DFT results

Within r2SCAN, CuCrHfS4 [P21/m] is found to have a magnetic polarization J of 0.25 T and a spin polarization at EF of 40 %.
Fe2TiSi [Fm-3m] was studied in r2SCAN, where its mean net atomic charge of Fe from Bader analysis equals -0.57 e, its mean net atomic charge of Ti from Bader analysis equals 1.35 e and its mean net atomic charge of Si from Bader analysis equals -0.21 e.
hexagonal TiRhAl [P-62m, No. 189] was studied in r2SCAN (remark: metallic, and in good metals electrons carry most of the heat), where its bulk-to-shear modulus ratio equals 2.46, its longitudinal elastic wave velocity (vl) equals 6.36 km s⁻¹, its sound velocity vT (shear mode) equals 3.27 km s⁻¹, its average speed of sound equals 3.66 km s⁻¹, its Debye temperature (ΘD) equals 442 K and its theoretical minimum κL equals 1.2 W/(m K).
orthorhombic SrCo2Al5 [Immm, No. 71] was studied in r2SCAN, where its volume equals 17.5 A^3/atom.
Sc3RuGa3Si2 [P-62m] was studied in r2SCAN, where its elastic shear modulus equals 74.2 GPa, its E equals 183 GPa, its Poisson's ratio ν equals 0.24, its crystal density equals 5.48 g/cm³, its hydrostatic bulk modulus equals 115 GPa and its universal elastic anisotropy index equals 0.20.
hexagonal SrCo2Si [P6_3/mmc, No. 194] was studied in r2SCAN, where its free-carrier plasma energy without interband screening equals 4.02 eV, its smallest principal value of unscreened ħω_p equals 0.17 eV, its ħω of the lowest plasmon equals 12.72 eV, its solar absorptivity of the opaque material equals 50 %, its visible transmittance T_vis at a film thickness of 10 nm equals 31 % and its hyperbolic bandwidth equals 0.45 eV.
orthorhombic ZnAlF5 [Immm, No. 71] was studied in r2SCAN, where its Vzz(Zn) equals -8.17 ×10²¹ V/m², its (Vxx − Vyy)/Vzz at the Zn site equals 0.76, its magnitude of e²qQ/h at the Zn site equals 24.1 MHz, its highest NQR transition frequency for Zn equals 6.63 MHz, its Vzz(Al) equals 0.33 ×10²¹ V/m² and its (Vxx − Vyy)/Vzz at the Al site equals 0.68.
Within r2SCAN, tetragonal TiVIr2 [P4/mmm, No. 123] is found to have an average Bader volume per Ti atom of 8.7 Å3, an average Bader volume per V atom of 9.5 Å3 and an average Bader volume per Ir atom of 19.6 Å3.
Within r2SCAN, orthorhombic Ba2Ni7P4 [Pmn2_1, No. 31] is found to have a DOS at EF of 0.65 per eV per atom.
Within r2SCAN, RbSnO(AsO4) [Pna21] is found to have an effective mass of electrons of 0.40 m_e.
SrHgNpBr6 [P312] was studied in r2SCAN+rVV10, where its per-atom electron population of the occupied Hg(5d) states equals 10, its Hg 5d-band center vs. VBM (occupied states) equals -4.53 eV, its per-atom electron population of the occupied Np(6d) states equals 2.1, its per-atom electron population of the occupied Np(5f) states equals 3.9, its Np 5f-band center vs. VBM (occupied states) equals -1.74 eV and its per-atom electron population of the occupied Br(4p) states equals 5.4.
monoclinic Ag5MnCl12 [C2/m, No. 12] was studied in r2SCAN+rVV10, where its Vzz(Mn) equals -0.38 ×10²¹ V/m², its (Vxx − Vyy)/Vzz at the Mn site equals 0.33, its magnitude of e²qQ/h at the Mn site equals 3.04 MHz and its highest NQR transition frequency for Mn equals 0.895 MHz.